DFT results

Within r²SCAN on r²SCAN+rVV10 geometries, the reaction Si-H + CH3OH → Si-OCH3 + H2 of one molecule with one Si-H bond in a-Si:H (10% H, H12Si108 cell) (at one 1.5 Å bond picked for a low transition state, with the attacked Si bonded to H at 1.50, Si at 2.32, Si at 2.36 and Si at 2.37 Å, and the leaving H to 1 Si) (remark: barely checked against measurements; a learned potential made the glass; some cells of the glass have a lower form; probably about 0.2 eV too low, to judge by coupled cluster on molecules) is found to have a transition-state energy (relative to the free gas and the empty glass) of 1.64 eV. The reaction Ga-O + H2 → Ga-H + H-O of one molecule with one Ga-O bond in amorphous Ga2O3 (lowest found in a search over such bonds) was studied in rev-vdW-DF2 on r²SCAN+rVV10 geometries (remark: barely checked against measurements; a learned potential made the glass; probably about 0.2 eV too low, to judge by coupled cluster on molecules; the search is unsure in glasses with a metal; reducing the cations instead may be far more favourable; includes a lasting rearrangement of the glass), where its transition-state energy (relative to the free gas and the empty glass) equals 0.38 eV. Within PBE0-D3(BJ) on r²SCAN+rVV10 geometries, the reaction Y-O + NH3 → Y-NH2 + H-O of one molecule with one Y-O bond in vitreous Y2Si2O7 (mean over 3 typical bonds) (remark: barely checked against measurements; a learned potential made the glass; probably about 0.2 eV too low, to judge by coupled cluster on molecules; the search is unsure in glasses with a metal; at some sites the attacked bond doesn't fully break) is found to have a transition-state energy (relative to the free gas and the empty glass) of 2.34 eV. The reaction AlMe3 → AlMe2* + Me* (dissociative adsorption) on bare monoclinic WO3(001) (1.08 nm² cell) was studied in r²SCAN+rVV10 (remark: this method missed its lab check on barriers), where its transition-state energy (relative to the separated reactants) equals -0.65 eV and its reverse barrier (from an intermediate) equals 0.44 eV. Within rev-vdW-DF2 on r²SCAN+rVV10 geometries, the reaction Si-Si + NH3 → Si-NH2 + H-Si of one molecule with one Si-Si bond in a-SiO_x with x = 1.75 (simulation cell: Si40O70) (at one 2.3 Å bond picked for a low product, with the attacked Si bonded to 3 O and 1 Si, and the leaving Si to 3 O and 1 Si at angles of 110°, 110° and 111° to the bond) (remark: barely checked against measurements; the glass is a bond-switching model; other bonds change too; probably about 0.2 eV too low, to judge by coupled cluster on molecules) is found to have a transition-state energy (relative to the free gas and the empty glass) of 2.27 eV and an activation barrier (from the molecule's lowest state beside the bond) of 2.26 eV. The reaction Ge-O + HCl → Ge-Cl + H-O of one molecule with one Ge-O bond in vitreous GeO2 (at one 1.75 Å bond picked for a low transition state, with the attacked Ge bonded to 4 O, and the leaving O to 2 Ge at an angle of 128° to the bond) was studied in rev-vdW-DF2 on r²SCAN+rVV10 geometries (remark: barely checked against measurements; a learned potential made the glass; other bonds change too; probably about 0.2 eV too low, to judge by coupled cluster on molecules; the highest of 2 saddles; a higher saddle may lie on the way), where its transition-state energy (relative to the free gas and the empty glass) equals -0.01 eV and its activation barrier (from the molecule's lowest state beside the bond) equals 0.42 eV. The reaction B-O + HCl → B-Cl + H-O of one molecule with one B-O bond in boron-doped amorphous silica (4 B per 15 Si, Si30B8O72 supercell) (at one 1.36 Å bond picked for a low transition state, with the attacked B bonded to 3 O, and the leaving O to 1 B and 1 Si at an angle of 138° to the bond) was studied in r²SCAN+rVV10 (remark: barely checked against measurements; the glass is a bond-switching model; probably about 0.2 eV too low, to judge by coupled cluster on molecules; the attacked bond doesn't fully break), where its transition-state energy (relative to the free gas and the empty glass) equals 0.51 eV and its activation barrier (from the molecule's lowest state beside the bond) equals 0.94 eV. The reaction Nb-O + HF → Nb-F + H-O of one molecule with one Nb-O bond in amorphous Nb2O5 (at one 1.9 Å bond picked as typical, with the attacked Nb bonded to 6 O, and the leaving O to 3 Nb at angles of 106° and 131° to the bond) was studied in r²SCAN+rVV10 (remark: barely checked against measurements; a learned potential made the glass; probably about 0.2 eV too low, to judge by coupled cluster on molecules; the search is unsure in glasses with a metal; the attacked bond doesn't fully break), where its transition-state energy (relative to the free gas and the empty glass) equals 0.11 eV. Within r²SCAN+rVV10, the reaction O-AlEt2* + O3 → O-AlEt(OOOEt)* (oxidant's insertion; following O-H* + AlEt3 → O-AlEt2* + C2H6; the grafted Al is bonded to one O and one OH of the surface) on SiO2(101) surface (α-cristobalite) bearing 4.9 OH/nm² as single silanols (1.63 nm² cell) (remark: not checked against measurements; a barrierless path may exist; a lower path may exist; a spin crossing wasn't calculated; its electronic state is in doubt; one determinant describes ozone poorly) is found to have a transition-state energy (relative to the separated reactants) of -1.38 eV and a reverse barrier of 2.55 eV. The reaction O-H* + NbF5 → O-NbF4* + HF (first ligand exchange) on hydroxylated m-HfO2(-111) surface with 2.3 nm⁻² terminal and 2.3 nm⁻² bridging OH (1.31 nm² cell) was studied in rev-vdW-DF2//r²SCAN+rVV10 (remark: r2SCAN+rVV10 missed its lab check on barriers), where its transition-state energy (relative to the separated reactants) equals -2.01 eV and its reverse barrier (from the adsorbed products) equals 0.01 eV. Within r²SCAN+rVV10, the reaction P-O + HBr → P-Br + H-O of one molecule with one P-O bond in phosphosilicate glass with one P to eight Si (modelled as Si32P4O74) (at one 1.55 Å bond picked as typical, with the attacked P bonded to 4 O, and the leaving O to 1 P and 1 Si at an angle of 152° to the bond) (remark: barely checked against measurements; the glass is a bond-switching model; probably about 0.2 eV too low, to judge by coupled cluster on molecules) is found to have a transition-state energy (relative to the free gas and the empty glass) of 2.31 eV and an activation barrier (from the molecule's lowest state beside the bond) of 2.41 eV. Within r²SCAN on r²SCAN+rVV10 geometries, the reaction Si-OH + CH3OH → Si-OCH3 + H2O of one molecule with one Si-OH bond in amorphous SiO2 with one OH group to six Si (modelled as Si36O75H6) (lowest found in a search over such bonds) (remark: barely checked against measurements; the glass is a bond-switching model; probably about 0.2 eV too low, to judge by coupled cluster on molecules) is found to have a transition-state energy (relative to the free gas and the empty glass) of 0.82 eV.